MgMn<sub>5</sub>Se<sub>6</sub> (P-62m, #189) by LDA -> total magnetic moment per atom 2.01 μB per atom
Co<sub>3</sub>CuNi (Cm, #8) by GGA-PBEsol -> total magnetic moment per atom 1.10 μB per atom
NbNi<sub>8</sub>(100) slab (I4/mmm, #139), 11.2 Å film by r²SCAN -> total magnetic moment per atom 0.37 μB per atom
zircon-type EuCrO<sub>4</sub> by r²SCAN -> total magnetic moment per atom 1.17 μB per atom
La2FeSnO6 (R-3), (11-20) surface, 8.7 Å film by GGA-PBEsol (remark: not the ground state) -> total magnetic moment per atom 0.40 μB per atom
BaCoAuP (P4/nmm), (100) surface, 7.6 Å film by r²SCAN -> total magnetic moment per atom 0.00 μB per atom
MnFeHfSi<sub>2</sub> (I-4m2, #119) by HLE17 -> total magnetic moment per atom 0.99 μB per atom
MnPt<sub>3</sub>(0001) slab (P6<sub>3</sub>/mmc, #194), 11.2 Å film by GGA-PBEsol -> total magnetic moment per atom 1.07 μB per atom